Calculated properties

PET-MAD-S 1.6 (machine-learned potential) run on NbMoIr4Al2 in #123 finished: volume per atom = 14 Å³/atom
GGA-PBEsol run on CaAu2GaGe(100) surface in #129, d_slab = 6.4 Å finished: electronic DOS in a window of about ±0.2 eV centered on the Fermi energy = 0.605 states/eV per atom
r²SCAN run on Hf5ZnSb3 in #193, neutral vacant Zn site, 36-atom supercell finished: electronic DOS in a window of about ±0.4 eV centered on the Fermi energy = 0.504 states/eV per atom
HSE run on Pb4SnSSe4 in #12 finished: calculated energy band gap = 0.5 eV
GGA-PBEsol run on L21 MnFe2Si, Pb dopant on a Mn site, sublattice concentration 1/8 finished: electronic DOS in a window of about ±0.4 eV centered on the Fermi energy = 0.756 states/eV per atom, spin polarization P close to the Fermi level = 76.13 %, net spin magnetization integrated over the cell = 21 μB, highest spin moment of any atom = 2.552 μB
MACE-MPA-0 (machine-learned potential) run on Y2IrGa3 in P63/mmc finished: lowest zone-centre optic mode frequency (negative when imaginary) = 72.58 cm-1
r²SCAN run on W2B in I4/mcm, (101) surface, 9.0 Å film finished: E_vac − EF = 4.3 eV
r²SCAN run on Mn3Re3Cd2Ge4 in #65 finished: bulk modulus K = 136 GPa
PET-MAD-S 1.6 (machine-learned potential) run on LaRhPtAl2 in #129 finished: volume per atom = 19 Å³/atom
HISS run on B4P2AsSb(11-20) surface in #160, d_slab = 6.7 Å (remark: doubtful: it includes the strain energy of another functional's geometry) finished: surface formation energy = 1.5 J m⁻²
LDA run on TiP2S6 in #146 finished: calculated minimum direct band gap = 1.307 eV
PET-OMat-S (machine-learned potential) run on Cu2Rh2Al7 in C2/m finished: formation energy per atom = -0.5 eV per atom
HSE run on Fr2TlTaO4 in Imm2, neutral O vacancy (5-fold site), 32-atom cell finished: average outward displacement of the defect's nearest neighbors = -0.093 Å, maximum displacement of a host atom from its unrelaxed position = 0.551 Å
PET-OMat-S (machine-learned potential) run on In3AsSb2 in #36 finished: formation energy per atom = 0.0 eV per atom
LDA run on V3GaO8 in #8, Ti dopant on a vanadium site (site 1 of 3), 16.7% Ti doping finished: calculated largest Eg near the Fermi energy = 1.373 eV, calculated gap between the highest occupied and lowest unoccupied levels = 0.000 eV
SCAN+rVV10 run on Sc3Pt2(10-10) surface in #164, d_slab = 7.9 Å (remark: doubtful: it includes the strain energy of another functional's geometry) finished: surface formation energy = 2.0 J m⁻²